Simulation summary

We ran HSE06 on Li4BaAs2 (space group R-3m) and found that its computed minimum vertical band gap is 1.900 eV.

When MnCo2AuN (space group P4/mmm, #123) is calculated with optPBE-vdW, the E_f is -0.13 eV/atom.

When Bi2Te3-type In2Te3 (+4.5% uniaxial strain parallel to [11-20]) is calculated with r²SCAN+D3(BJ)-ATM+SOC, the computed energy band gap is 0.00 eV. In experiments on unstrained In2Te3 (sphalerite, F-43m), the band gap is 1.04 eV.

When Li3TaSe2Te2 (space group Cmm2, #35) is calculated with r²SCAN, the E_f is -1.00 eV/atom.

We ran PBEsol on ZrRhNiCu (space group Pmmm, #47) (+4.5% strain along [001], no Poisson relaxation) and found that its computed energy band gap is 0.00 eV.

When CoPdPt2N (space group P4/mmm, #123) is calculated with OFR2, the D(E) averaged from about 0.2 eV below to about 0.2 eV above EF is 1.243 states/eV per atom, the degree of spin polarisation around EF is -41.71 % and the largest local spin magnetic moment μ_spin is 1.507 μ_B.

We ran optB88-vdW on TiCu4Al (space group Cmmm, #65) and found that its computed energy band gap is 0.00 eV.

When ZrRuRhGa (space group F-43m, #216) is calculated with PET-OMat-S (machine-learned potential), the volume is 15.7 A^3/atom.

We ran PBEsol on KGeAs (space group R3m, #160) and found that its elastic Debye temperature θD is 268.8 K.

When ZrSe5 (space group Cmcm, #63) (-2.4% strain along [001], no Poisson relaxation) is calculated with PET-OMAD-S+D3(BJ) (machine-learned potential), the lowest Γ-point phonon frequency excluding acoustic modes (imaginary reported as negative) is 33.26 1/cm.

When Zr2Sn2PtS10 (space group P-3m1, #164) (1 GPa) is calculated with vdW-DF-cx, the computed minimum vertical band gap is 1.052 eV.

When SrCaSe6 (space group P-4, #81) (keeping the SrCaS6 lattice) is calculated with PBEsol (remark: without LO-TO splitting), the highest Γ-point phonon frequency is 252 1/cm.